DFT results

Nb-Ni-Cu compound NbNi15Cu4 in No. 123 / r²SCAN / mean Bader effective charge QB of Nb: 1.28 e / mean Bader effective charge QB of Ni: -0.10 e / mean Bader effective charge QB of Cu: 0.04 e
La-Ir-Al compound La2Ir2Al in No. 64 / r²SCAN / mean Bader effective charge QB of La: 1.39 e / mean Bader effective charge QB of Ir: -2.12 e / mean Bader effective charge QB of Al: 1.47 e
filled skutterudite ThFe4P12 / r²SCAN / mean Bader effective charge QB of Th: 1.99 e / mean Bader effective charge QB of Fe: 0.26 e / mean Bader effective charge QB of P: -0.25 e
hafnium tantalum nitride (HfTaN) in No. 12 / r²SCAN / mean Bader effective charge QB of Hf: 1.47 e / mean Bader effective charge QB of Ta: 0.41 e / mean Bader effective charge QB of N: -1.88 e